First-principles data

crystal; symmetry; case; theory; remark; computed VBM–CBM gap [eV]; observed
K₃NaAg₂SbBi; Pm, no. 6; Pm order with 52% unlike pairs; r2SCAN; doubtful: a label or description may not fit the structure that was computed; 1.20; -
Ti₂Ru₇; Fmmm, no. 69; -; r2SCAN+SOC; -; 0.00; -
GeSi5N8; F-43m; -; HSE06@PBE; -; 4.82; -
10H-ZnS; P63mc; -; GW (G₀W₀@r2SCAN); doubtful: the k-mesh, or the interpolation on it, may be too coarse; 3.54; ZnS (phase not stated): band gap = 3.6 eV (bulk)
CH4Sb2Te; P21212; at 0.5 GPa; HSE06+D3; -; 1.03; -
C₄H₂₁NO₆; P2₁/m, no. 11; at 0.5 GPa; rVV10; -; 4.27; -
SiGe₅O₁₂; Cm, no. 8; at 1.5 GPa; optB88-vdW; -; 3.43; -
Hf₃PdCoCuAl₃; P6̄, no. 174; -; r2SCAN; -; 0.00; -
Cs₄Ag₂PBi; Amm2, no. 38; -; MS0; -; 1.33; -
C₄H₂₀B₄Cl₂N₂O₆; P1̄, no. 2; +2.4% uniaxial strain along [010]; DD-RSH-CAM; -; 8.28; -
cobalt monoboride (CoB); Pnma, no. 62; -; optB88-vdW; -; 0.00; band gap = 0 eV (a metal, no gap)
Cu2ZnSiS2Te2; C2; -; rSCAN; -; 1.09; -